Simulation summary

When Ag4PtSe3 (P3) is calculated with r2SCAN+rVV10, the D_calc is 8.84 g/cm^3, the signed distance to the hull of all other phases (positive above) is 52 meV/atom, the cohesive energy (E_coh) is 3.52 eV atom⁻¹ and the D(E_F) is 0.28 per eV per atom.

When Na2Fe2Al2Mo3O16 (R3m) is calculated with r2SCAN+U, the D_calc is 3.86 g/cm^3.

When Zn3TiO5 (Pca2_1) is calculated with DFT-r2SCAN, the cell volume per atom is 10.6 Å³/atom.

We ran r2SCAN+rVV10 on AlAsF6 (R-3) and found that its net magnetization is 0.00 μB/atom.

When AlSi5B23 (P1) is calculated with diffusion Monte Carlo on cohesion (with LDA's fixed nodes, against r2SCAN+rVV10), the DMC correction to E_coh is -0.26 eV atom⁻¹.

We ran r2SCAN+DMFT at 600 K with a fixed double counting, paramagnetic on Cu3Co3Se8 (R-3m) and found that its DMFT spectral gap in the paramagnetic state is 0.0 eV and its DMFT mass enhancement is 1.06.

When Al3Sn2F17 (C2/c) is calculated with DFT-r2SCAN, the V_avg (vs. Li, lower cutoff 1.5 V) is 3.15 V, the gravimetric Li capacity (1.5 V lower cut-off) is 334 mAh/g and the volume expansion on discharge to 1.5 V vs. Li metal is 13 %.

We ran r2SCAN+rVV10 on AuGaS2 (Ibam) and found that its E_form is -0.54 eV atom⁻¹.

We ran r2SCANh on Li7Mn20O40 (Cm) and found that its cell volume per atom is 10.2 Å³/atom.

When ThCoSn (P-62m) (double counting: fixed, bands: pbesol, kelvin: 600) is calculated with PBEsol+DMFT at 600 K with a fixed double counting, paramagnetic, the DMFT spectral gap in the paramagnetic state is 0.0 eV, the DMFT mass enhancement is 1.16, the γ per formula unit (DMFT) is 2.2 mJ/(mol K²), the largest long-lived local moment along one axis in paramagnetic DMFT is 0.09 Bohr magnetons and the largest equal-time local moment ⟨m_z²⟩^(1/2) from dynamical mean-field theory (DMFT) is 1.43 Bohr magnetons.

We ran DFT-r2SCAN on ZrAuGa (F-43m) and found that its net magnetization is 0.00 μB/atom.

We ran DFT-PBEsol on Au2AgGa (I-4) and found that its net magnetization is 0.00 μB/atom.

We ran DFT-r2SCAN on Co2RhPd2 (I4/mmm) and found that its rigidity modulus is 84 GPa and its Young's modulus (Y) is 221 GPa.

When KLiO2 (Cmme) is calculated with DFT-HSE06, the calculated band gap is 5.33 eV.

We ran DFT-r2SCAN on RuSi3 (C2/c) and found that its cell volume per atom is 14.1 Å³/atom.

We ran DFT-r2SCAN on MnGa2 (P4/mmm) and found that its D_calc is 6.71 g/cm^3, its cohesive energy (E_coh) is 3.13 eV atom⁻¹ and its D(E_F) is 0.378 per eV per atom.